formula	symmetry	functional	result
tetragonal Ba3Fe2O7	I4/mmm	r²SCAN+U	Im ε_inter at ħω = 0.5 eV 6.9; Im ε_inter at ħω = 0.75 eV 11; Im ε_inter at ħω = 1 eV 7.0; Im ε_inter at ħω = 1.25 eV 5.1; Im ε_inter at ħω = 1.5 eV 5.3; Im ε_inter at ħω = 2 eV 3.0
Mg3ZrIr4	Im-3m	r2SCAN meta-GGA	Im ε_inter at ħω = 0.5 eV 55; Im ε_inter at ħω = 0.75 eV 41; Im ε_inter at ħω = 1 eV 20; Im ε_inter at ħω = 1.25 eV 14; Im ε_inter at ħω = 1.5 eV 12; Im ε_inter at ħω = 2 eV 20
tetragonal Hf5AlSn2	I4/mcm	r2SCAN meta-GGA	Im ε_inter at ħω = 0.5 eV 71; Im ε_inter at ħω = 0.75 eV 50; Im ε_inter at ħω = 1 eV 28; Im ε_inter at ħω = 1.25 eV 25; Im ε_inter at ħω = 1.5 eV 22; Im ε_inter at ħω = 2 eV 15
orthorhombic Y6Ag2Zn	Immm	r2SCAN meta-GGA	Im ε_inter at ħω = 0.5 eV 69; Im ε_inter at ħω = 0.75 eV 46; Im ε_inter at ħω = 1 eV 33; Im ε_inter at ħω = 1.25 eV 27; Im ε_inter at ħω = 1.5 eV 25; Im ε_inter at ħω = 2 eV 16
Ca2La2Co	P4/mmm	r2SCAN meta-GGA	Im ε_inter at ħω = 3 eV 7.9; Im ε_inter at ħω = 5 eV 2.5
BaAu9Zn3	C2/m	r2SCAN meta-GGA	Im ε_inter at ħω = 3 eV 6.1; Im ε_inter at ħω = 5 eV 5.1
BaIn2Ga2	I4/mmm	r2SCAN meta-GGA	Im ε_inter at ħω = 0.5 eV 48; Im ε_inter at ħω = 0.75 eV 38; Im ε_inter at ħω = 1 eV 24; Im ε_inter at ħω = 1.25 eV 22; Im ε_inter at ħω = 1.5 eV 25; Im ε_inter at ħω = 2 eV 20
orthorhombic CaYPt	Pnma	r2SCAN meta-GGA	Im ε_inter at ħω = 3 eV 5.0; Im ε_inter at ħω = 5 eV 8.8
FeB-type YPt	-	r2SCAN meta-GGA	Im ε_inter at ħω = 0.5 eV 38; Im ε_inter at ħω = 0.75 eV 38; Im ε_inter at ħω = 1 eV 38; Im ε_inter at ħω = 1.25 eV 28; Im ε_inter at ħω = 1.5 eV 15; Im ε_inter at ħω = 2 eV 12
tetragonal Ca2Ni3RhGe4	P-4m2	r2SCAN meta-GGA	Im ε_inter at ħω = 3 eV 8.0; Im ε_inter at ħω = 5 eV 7.3
orthorhombic SrPtBi2	Cmmm	r²SCAN+rVV10	Im ε_inter at ħω = 0.5 eV 28; Im ε_inter at ħω = 0.75 eV 25; Im ε_inter at ħω = 1 eV 42; Im ε_inter at ħω = 1.25 eV 28; Im ε_inter at ħω = 1.5 eV 18; Im ε_inter at ħω = 2 eV 15
YPd2Au8	C2/m	r2SCAN meta-GGA	Im ε_inter at ħω = 0.5 eV 91; Im ε_inter at ħω = 0.75 eV 52; Im ε_inter at ħω = 1 eV 32; Im ε_inter at ħω = 1.25 eV 27; Im ε_inter at ħω = 1.5 eV 23; Im ε_inter at ħω = 2 eV 17
CaAu3Sn2	C2/m	r2SCAN meta-GGA	Im ε_inter at ħω = 3 eV 14; Im ε_inter at ħω = 5 eV 5.0
Sr2LaAl2O7	I4/mmm	r2SCAN meta-GGA	Im ε_inter at ħω = 3 eV 0.07; Im ε_inter at ħω = 5 eV 0.01
Y4RuIr	P21/c	r2SCAN meta-GGA	Im ε_inter at ħω = 0.5 eV 37; Im ε_inter at ħω = 0.75 eV 38; Im ε_inter at ħω = 1 eV 35; Im ε_inter at ħω = 1.25 eV 30; Im ε_inter at ħω = 1.5 eV 23; Im ε_inter at ħω = 2 eV 19
cubic MoCr4Ga	F-43m	r2SCAN meta-GGA	Im ε_inter at ħω = 0.5 eV 36; Im ε_inter at ħω = 0.75 eV 18; Im ε_inter at ħω = 1 eV 30; Im ε_inter at ħω = 1.25 eV 51; Im ε_inter at ħω = 1.5 eV 62; Im ε_inter at ħω = 2 eV 31
Sc3ZrC2S2	P3m1	r2SCAN meta-GGA	Im ε_inter at ħω = 3 eV 9.3; Im ε_inter at ħω = 5 eV 8.2
rhombohedral Ca4PdAg2	R-3m	r2SCAN meta-GGA	Im ε_inter at ħω = 0.5 eV 77; Im ε_inter at ħω = 0.75 eV 81; Im ε_inter at ħω = 1 eV 38; Im ε_inter at ħω = 1.25 eV 16; Im ε_inter at ħω = 1.5 eV 10; Im ε_inter at ħω = 2 eV 7.5
rhombohedral Ca6Mg7	R-3m	r2SCAN meta-GGA	Im ε_inter at ħω = 0.5 eV 100; Im ε_inter at ħω = 0.75 eV 35; Im ε_inter at ħω = 1 eV 20; Im ε_inter at ħω = 1.25 eV 13; Im ε_inter at ħω = 1.5 eV 8.5; Im ε_inter at ħω = 2 eV 3.8
hexagonal EuGaSn	P63/mmc	r2SCAN meta-GGA	Im ε_inter at ħω = 0.5 eV 18; Im ε_inter at ħω = 0.75 eV 20; Im ε_inter at ħω = 1 eV 17; Im ε_inter at ħω = 1.25 eV 17; Im ε_inter at ħω = 1.5 eV 21; Im ε_inter at ħω = 2 eV 24
TiNiRhGa	I-4m2	r2SCAN meta-GGA	Im ε_inter at ħω = 3 eV 21; Im ε_inter at ħω = 5 eV 10
tetragonal Sc3TaIr4	I4/mmm	r2SCAN meta-GGA	Im ε_inter at ħω = 0.5 eV 54; Im ε_inter at ħω = 0.75 eV 31; Im ε_inter at ħω = 1 eV 20; Im ε_inter at ħω = 1.25 eV 19; Im ε_inter at ħω = 1.5 eV 18; Im ε_inter at ħω = 2 eV 14
tetragonal Th2Cu4GaSi3	P-4m2	r2SCAN meta-GGA	Im ε_inter at ħω = 0.5 eV 55; Im ε_inter at ħω = 0.75 eV 33; Im ε_inter at ħω = 1 eV 28; Im ε_inter at ħω = 1.25 eV 25; Im ε_inter at ħω = 1.5 eV 21; Im ε_inter at ħω = 2 eV 23
hexagonal Ir3Zn4	P63/m	r2SCAN meta-GGA	Im ε_inter at ħω = 0.5 eV 80; Im ε_inter at ħω = 0.75 eV 51; Im ε_inter at ħω = 1 eV 36; Im ε_inter at ħω = 1.25 eV 34; Im ε_inter at ħω = 1.5 eV 29; Im ε_inter at ħω = 2 eV 29